Formula, Symmetry, Case, Theory, Remark, Result
Al(CH3)3(a) → Al(CH3)2(a) + CH3(a) on fluorine-precovered rhodium (111) at 9.9 F nm⁻², -, supercell area of 1.01 nm², rev-vdW-DF2, "this method missed its lab check on clean surfaces' barriers; only an estimate, as no saddle converged; a reactant or product has no intact minimum", "energy of the transition state relative to the gas-phase reactant -4.11 eV; energy of the transition state less that on the clean surface, both relative to the gas -1.89 eV"
solid V(C16H22Si2) (C16H22Si2 has SMILES C[Si](C)(c1ccccc1)[Si](C)(C)c1ccccc1), -, "molecular solid, space group: Pnma, formula units per primitive cell: 4", PBE0-D4//rev-vdW-DF2, the same calculation in rev-vdW-DF2 missed its lab check on differences between like compounds, static sublimation energy (no vibrations) 111.2 kJ/mol; sublimation enthalpy at 298 K (estimated as the static energy minus 2RT) 106.2 kJ/mol; D4 dispersion part of the static sublimation energy 121.7 kJ/mol
ZnO, -, "substitutional Al on the Zn site (Al(Zn)), charge +1, C3v symmetry, local vibrational mode: the 2nd highest of 5, mainly a stretch of O-Al", DFT-r2SCAN, "its lab check passed, but had no case like this", harmonic wavenumber 685 cm-1; harmonic wavenumber (¹⁸O in place of ¹⁶O at an O 1.79 Å from the defect's Al) 675 cm-1
reaction Al(dmap)I* → AlI* + dmap* on Al-terminated Ni2Al3(10-11), -, dmap: 1-dimethylamino-2-propoxide, rev-vdW-DF2, DFT didn't follow the whole path, Al-O distance in the transition state (breaking bond) 1.88 Å; magnitude of the transition state's imaginary frequency (rigid slab) 58 cm-1; net Bader charge on the adsorbate in the transition state -0.82 e; zero-point correction to the forward barrier -0.05 eV
GaN, -, "Mn-Sc pair (Mn(Ga)–Sc(Ga)), charge -1, spin 5/2, about Cs symmetry, nucleus: Ga with 4 N at 1.90 to 1.97 Å, 3.18 Å from the atom with the most spin, mean of 2 alike", PBEsol on HSE06 geometries, the isotropic part lacks core polarization, isotropic ⁶⁹Ga hyperfine coupling a 10.4 MHz; axial ⁶⁹Ga hyperfine coupling b (A∥ = a + 2b) 0.65 MHz
rutile SnO2, -, "Ga-Zn pair (Ga(Sn)–Zn(Sn)), charge state -2, total spin 1/2, point group approx. Cs", DD-PBE0 on HSE06 geometries, -, net spin on all the Ga atoms -0.01 electrons; net spin on all the O atoms 1.02 electrons; net spin on all the Sn atoms -0.01 electrons; net spin on all the Zn atoms 0.00 electrons
V_Ga-H complex near the interface of Si3N4 on polar Al0.25Ga0.75N faces, -, "within Al0.25Ga0.75N at 3.2 Å from interface 1, formed by Si3N4 and the metal-polar (0001) surface of Al0.25Ga0.75N", DFT-HSE06, one site in one model; the defect moves or rebonds away from this site; includes a wider rearrangement of the stack; not checked against measurements, binding energy (positive if bound) relative to a free H atom (charge +4 before and after) 4.65 eV; binding energy (positive if bound) relative to a free H atom (charge +3 before and after) 4.01 eV; binding energy (positive if bound) relative to a free H atom (charge +2 before and after) 4.56 eV; binding energy (positive if bound) relative to a free H atom (Fermi level at the VBM of Al0.25Ga0.75N) 4.65 eV
Si monovacancy on C11b WSi2(101) with Si termination, -, "unreconstructed surface, lowest-energy termination", RPBE, not checked against measurements; this ideal face wouldn't be stable in equilibrium; may not be converged with the cell's size, "effective formation energy (against the bulk, stoichiometric crystal at 300 °C) 1.95 eV"
m-ZrO2, -, "N-Sr pair (N(O)–Sr(Zr)), energetically preferred configuration in each charge state", DFT-HSE06, not checked against measurements, "lowest principal value of the elastic dipole (positive if it expands the crystal) (charge +3, Fermi level at the valence band top) 12.1 eV; middle principal value of the elastic dipole (positive if it expands the crystal) (charge +3, Fermi level at the valence band top) 21.6 eV; highest principal value of the elastic dipole (positive if it expands the crystal) (charge +3, Fermi level at the valence band top) 24.5 eV"
amorphous Ga-Zn oxide (Ga:Zn = 2:1), -, "O atom (bonded to 2 Ga and 1 Zn; 2.45 Å from the defect) at an O vacancy with one H 2.0 Å away (charge -1; as H on metal; the missing O was bonded to 2 Ga and 2 Zn; the metals nearest to the vacant site are Ga at 1.5 Å, Zn at 1.6 Å, Ga at 2.0 Å, Zn at 2.7 Å and Zn at 2.8 Å)", LAK on r²SCAN geometries, such values missed their lab check; a learned potential made the glass; metals trap two of the electrons, quadrupole coupling C_Q of ¹⁷O 4.81 MHz
Al3Nb, I4/mmm, "vacancy-mediated migration of Zn, substituting for Al, as a complex with a vacant Al site", DFT-r2SCAN, this method missed its lab check, activation energy of diffusion at a fixed vacancy concentration 1.29 eV
α-Ga2O3, R-3c, "Cu on Ga's site, neutral, 2 unpaired electrons", DFT-r2SCAN, -, displacement of Cu from the lattice site 0.07 Å
Re adatom on Au(100), -, -, r²SCAN+rVV10, "the adatom is metastable, as it's lower once it enters or rearranges the surface", distance to the nearest Au atom (at its lowest site) 2.60 Å; height above the clean surface's outermost atom (at its lowest site) 1.23 Å; Bader charge (at its lowest site) 0.60 e; magnitude of its Hirshfeld spin moment (at its lowest site) 3.29 μB
"(100) surface of molybdenum, initially bare, with 2.5 fluorine atoms added per square nanometer", -, "recoil ejection of F from the surface, PKA: outermost F with 2 F–Mo bonds to the surface, E_PKA = 5.9 eV, direction: outward normal, cell: 0.79 nm², temperature: 0 K, one trajectory", r²SCAN molecular dynamics, the fragment may still share charge with the slab where its flight was stopped, force pulling the F back (at 7.17 fs) 2.73 eV/Å; force pulling the F back (at 15.37 fs) 2.35 eV/Å; force pulling the F back (at 23.37 fs) 1.76 eV/Å; force pulling the F back (at 34.65 fs) 1.13 eV/Å; force pulling the F back (at 47.72 fs) 0.48 eV/Å
amorphous In-Ga-Zn oxide (In:Ga:Zn = 2:1:1), -, "O atom (neighbours Ga at 1.88 Å (which has 4 O), Zn at 1.96 Å (4 O), In at 2.09 Å (4 O)), defect-free, quenched sample 5, 1 eV broadening, energy scale calibrated to ZnO's measured peak", r²SCAN with a full core hole, not checked against measurements; a learned potential made the glass, peak cross-section of the O K-edge absorption (1st of 2 peaks) 0.90 Mb; peak cross-section of the O K-edge absorption (2nd of 2 peaks) 0.97 Mb
diamond (C), -, "Mg-Sn pair (Mg(C)–Sn(C)), charge -1, spin 1/2, about C1 symmetry, nucleus: Sn with 6 C at 1.99 to 2.31 Å and 1 Mg at 2.30 Å, part of the defect, 3.47 Å from the atom with the most spin", DD-PBE0 on HSE06 geometries, -, net spin on the atom (in its Voronoi cell) 0.005 electrons
adsorbed TaBr5 on Si-terminated TaSi2(10-12) carrying 6.5 pre-adsorbed I per nm², -, supercell area of 1.53 nm², r²SCAN+rVV10//rev-vdW-DF2, the same calculation in rev-vdW-DF2 missed its lab check on clean surfaces; the surface itself rearranges; an adsorbed state may be short-lived; the search may have missed a lower arrangement of the layer, adsorption energy (negative if bound) -0.73 eV
gaseous MgMeCl, -, name: chloro(methyl)magnesium, binary-encounter-Bethe (BEB) theory on Hartree-Fock orbitals with an ωB97M-V threshold, this method missed its lab check, peak total electron-impact ionization cross section 9.15 Å²
the reaction CH2CC* → CH2* + C2* on Si/Ti-terminated Ti5Si3(0001), -, -, r²SCAN+rVV10//rev-vdW-DF2, "the same calculation in rev-vdW-DF2 missed its lab check; run without spin, with rev-vdW-DF2's change with spin added; the program warned about an electronic state", activation barrier from the adsorbed reactant 1.04 eV
an O vacancy near the interface of amorphous ZrO2 on amorphous SiO2, -, "4.7 Å into the amorphous ZrO2 from interface 2, at a site bonded to 2 Zr", DFT-HSE06, one site in one model; the glass itself may hold the carrier; includes a wider rearrangement of the stack; not converged with the cell's size; an unsure charge correction; a lower structure may be missing; this method missed its lab check, transition level above valence band of amorphous ZrO2 (+2/0) 4.42 eV; transition level below conduction band of amorphous ZrO2 (+2/0) 0.64 eV; transition level above valence band of amorphous SiO2 (+2/0) 4.96 eV; transition level below conduction band of amorphous SiO2 (+2/0) 2.51 eV
alpha-Al2O3, -, "substitutional Be on the Al site (Be(Al)), charge 0, spin 1/2, about C1 symmetry, nucleus: Al with 6 O at 1.85 to 1.97 Å, 3.35 Å from the atom with the most spin", DD-PBE0 on HSE06 geometries, the isotropic part lacks core polarization, isotropic ²⁷Al hyperfine coupling a -4.18 MHz; axial ²⁷Al hyperfine coupling b (A∥ = a + 2b) 0.46 MHz
an extra Zn atom in amorphous Si2N2O, -, "charge +1, mean over cells' lowest sites", DFT-r2SCAN, a learned potential made the glass; the guest binds to a flaw of the glass in some cells, Bader charge of Zn 0.93 e; net spin moment 1 μB
cluster of 2 antimony atoms on an octahedrally coordinated (1T) HfS2 monolayer, -, "most stable structure located, not reacted with the substrate", rev-vdW-DF2, the same calculation in r2SCAN+rVV10 missed its lab check, binding energy per atom against isolated adatoms (positive if bound) 1.07 eV; energy to detach one atom as an isolated adatom 2.14 eV; binding energy per atom against free atoms (positive if bound) 1.85 eV
gas-phase dissociative electron attachment e⁻ + BCl(NMe2)2 → B(NMe2)2 + Cl⁻, -, -, CCSD(T)//ωB97X-D3(BJ), not checked against measurements, thermochemical threshold energy at 0 K 1.68 eV